According to MS-B86bl, tetragonal TiVSi [P4/nmm, No. 129] (lattice fixed to that of HfVSi) has a density of states within about 0.2 eV of the Fermi level of 0.598 states/eV per atom.
According to PBEsol+SOC, cubic MgAu2Ga [Fm-3m, No. 225] has a density of states within about 0.2 eV of the Fermi level of 0.291 states/eV per atom and a mean Fermi velocity of 10.60 10⁵ m/s.
At the WC level, cubic Zr3AlC [Pm-3m, No. 221] shows a density of states within about 0.2 eV of the Fermi level of 0.460 states/eV per atom.
According to LAK, Ti4CN [Cmmm] (on the lattice of Hf4CN) has a density of states within about 0.2 eV of the Fermi level of 0.650 states/eV per atom.
At the LDA level, cubic CrCu3Te4 [P-43m, No. 215] shows a density of states within about 0.2 eV of the Fermi level of 0.427 states/eV per atom, a spin polarisation near the Fermi level of 97.81 % and a largest spin moment on one atom of 1.349 μB.
At the BLYP level, orthorhombic Ta9Cu [Cmmm, No. 65] (at 4.5 GPa) shows a density of states within about 0.2 eV of the Fermi level of 1.185 states/eV per atom.
According to revTPSS, cubic IrCo [Pm-3m, No. 221] (remark: not the ground state) has a density of states within about 0.2 eV of the Fermi level of 1.461 states/eV per atom, a mean Fermi velocity of 3.357 10⁵ m/s, a spin polarisation near the Fermi level of -20.90 % and a largest spin moment on one atom of 2.056 μB.
At the HSE12s level, tetragonal ZrVCu2Pb4 [P4mm, No. 99] shows a density of states within about 0.2 eV of the Fermi level of 0.399 states/eV per atom, a spin polarisation near the Fermi level of 13.63 % and a largest spin moment on one atom of 3.154 μB.
According to GGA-PBEsol, rhombohedral Pt3Cu4 [R3m, No. 160] (at 6 GPa) has a density of states within about 0.2 eV of the Fermi level of 0.484 states/eV per atom.
According to vdW-DF-cx, tetragonal FeIr8 [I4/mmm, No. 139] has a density of states within about 0.2 eV of the Fermi level of 0.972 states/eV per atom, a spin polarisation near the Fermi level of 8.21 % and a largest spin moment on one atom of 2.148 μB.
According to r2SCAN-L, tetragonal IrCo8 [I4/mmm, No. 139] (at 16 GPa) has a density of states within about 0.2 eV of the Fermi level of 1.109 states/eV per atom, a spin polarisation near the Fermi level of -54.48 % and a largest spin moment on one atom of 1.654 μB.
According to HSE, TiPt2Al5 [I4/mmm] (+2.4% uniaxial strain along [100], other dimensions held) has a density of states within about 0.2 eV of the Fermi level of 0.261 states/eV per atom, an energy relative to the unstrained cell of 5.716 meV/atom and a uniaxial stress, positive in tension of 4.971 GPa.
According to r²SCAN, orthorhombic MnPtCo4 [Cmmm, No. 65] has a density of states within about 0.2 eV of the Fermi level of 0.683 states/eV per atom, a spin polarisation near the Fermi level of -50.32 % and a largest spin moment on one atom of 3.702 μB.
At the GGA-PBEsol level, hexagonal Mg4IrPtAl2 [P-6m2, No. 187] ((0001) biaxial strain, ε = +1%) shows a density of states within about 0.2 eV of the Fermi level of 0.477 states/eV per atom and a mean in-plane stress, positive in tension of 2.161 GPa.
At the r²SCAN level, γ-Cu3Sn shows a density of states within about 0.2 eV of the Fermi level of 0.200 states/eV per atom and a mean Fermi velocity of 13.13 10⁵ m/s.
According to GGA-PBEsol, tetragonal Au2In4Sb [I4mm, No. 107] has a density of states within about 0.2 eV of the Fermi level of 0.399 states/eV per atom.
At the LDA level, Ti2CoPd2Si4 [P-3m1] shows a density of states within about 0.2 eV of the Fermi level of 0.574 states/eV per atom.
According to LAK, tetragonal Ta3Cr5 [P4/mmm, No. 123] (lattice fixed to that of V3Cr5) has a density of states within about 0.2 eV of the Fermi level of 0.506 states/eV per atom.
At the r²SCAN level, VMn2Si [P4/mmm] (+3% biaxial strain in the (001) plane) (remark: doubtful) shows a density of states within about 0.2 eV of the Fermi level of 0.584 states/eV per atom, a mean Fermi velocity of 3.435 10⁵ m/s, a spin polarisation near the Fermi level of -36.63 % and a largest spin moment on one atom of 2.659 μB.
At the r²SCAN level, Cd2PbS3 [I4/mmm] (on the lattice of Cd2HgS3) shows a density of states within about 0.2 eV of the Fermi level of 0.071 states/eV per atom.
According to GGA-PBEsol, tetragonal Sr2Pt4Si3 [I-4m2, No. 119] ((100) biaxial strain, ε = -2%) has a density of states within about 0.2 eV of the Fermi level of 0.589 states/eV per atom, an energy relative to the unstrained cell of 8.233 meV/atom and a mean in-plane stress, positive in tension of -3.486 GPa.
At the GGA-PBEsol level, tetragonal Ta5Mn4Ni [P4/mmm, No. 123] (at 4 GPa) shows a density of states within about 0.2 eV of the Fermi level of 0.569 states/eV per atom.
According to HISS, tetragonal CaCo2Sn2 [I4/mmm, No. 139] has a density of states within about 0.2 eV of the Fermi level of 0.225 states/eV per atom.
According to LDA, tetragonal TiSiP [P4/nmm, No. 129] has a density of states within about 0.2 eV of the Fermi level of 0.349 states/eV per atom.
At the HSE level, tetragonal Mn4Co5 [I4/mmm, No. 139] (uniaxial strain ∥ [100]: +3.6%, transverse dimensions constant) shows a density of states within about 0.2 eV of the Fermi level of 0.238 states/eV per atom, a spin polarisation near the Fermi level of -13.51 % and a largest spin moment on one atom of 3.836 μB.
According to r2SCAN+D4, orthorhombic La2Cu2AlInGa4 [Pmm2, No. 25] ((100) biaxial strain, ε_∥ = +1.5%, ε_⊥ = 0) has a density of states within about 0.2 eV of the Fermi level of 0.275 states/eV per atom.
At the GGA-PBEsol level, orthorhombic Ti2V2CN3 [Cmmm, No. 65] shows a density of states within about 0.2 eV of the Fermi level of 0.525 states/eV per atom.
According to vdW-DF, Au2Pb3 [P63/mmc] (+1% biaxial strain in the (0001) plane) has a density of states within about 0.2 eV of the Fermi level of 0.550 states/eV per atom, an energy relative to the unstrained cell of 1.422 meV/atom and a mean in-plane stress, positive in tension of 0.397 GPa.
At the r²SCAN level, tetragonal WPtNi2Ge2 [P4mm, No. 99] shows a density of states within about 0.2 eV of the Fermi level of 0.660 states/eV per atom.
At the PBEsol+SOC level, Ag8Zr [I4/mmm] shows a density of states within about 0.2 eV of the Fermi level of 0.644 states/eV per atom.
At the r²SCAN level, monoclinic Hf4FeCuP2 [Pm, No. 6] (under uniaxial strain of +1% in the [001] direction) shows a density of states within about 0.2 eV of the Fermi level of 0.566 states/eV per atom, an energy relative to the unstrained cell of 0.898 meV/atom and a uniaxial stress, positive in tension of 1.909 GPa.
According to LDA, rhombohedral LaLuAsBi [R3m, No. 160] has a density of states within about 0.2 eV of the Fermi level of 0.178 states/eV per atom and a mean Fermi velocity of 5.459 10⁵ m/s.